First-principles data

Task: estimate the GGA-PBEsol result for Mo randomly substituted for Cu in Cu in Fm-3m (2.9 per 100 lattice sites, begun with parallel moments) (remark: relaxed without spin).
Answer: typical distance from Mo to the nearest Mo 3.96 Å, typical distance from Mo to the nearest Cu 2.55 Å and typical distance from Cu to the nearest Cu 2.50 Å